Formula, System, Method, Remark, Arithmetic mean of the S-Zr ICOHP over added S atoms bonded to 2 Zr [eV], ICOBI-derived mean bond order of S–Zr bonds formed by added S having 2 Zr in the first coordination shell
"rearranged form of bare monoclinic ZrO2(001), after replacing 2.8 O per nm² by S", 1.07 nm² supercell, r2SCAN+rVV10, from a provisional projection, -4.44, 0.88